Computed values

At the r²SCAN level, S at the asymmetric 82° grain boundary (-1 3 -2)/(-1 0 1) in C54 TiSi2 (lowest arrangement found, 4.97 solute atoms per nm², with a the shortest axis and c the longest) (remark: not checked against measurements; the solute changed the boundary's structure; a lower structure may exist) shows an average ΔE_seg per solute relative to the lowest-energy bulk site in TiSi2 (negative values favor segregation) of -3.06 eV.